Si hopping along Si³⁺-Si³⁺-O at a Si(110)/SiO2 interface, model H (entry 10: Si-Si 2.32 Å, Si-O-Si 122°) | PET-MAD (a learned potential) | formation energy (reference: atom in c-Si): 3.72 eV | final-state energy relative to the initial state of the hop: 0.195 eV
arsenic diffusion along the Si³⁺–O–Si⁴⁺ bridge (no. 6, bond angle 131°) in SiO2/Si(110) interface model A | PET-MAD (a learned potential) | final-state energy relative to the initial state of the hop: 0.191 eV | energy barrier for the hop: 0.807 eV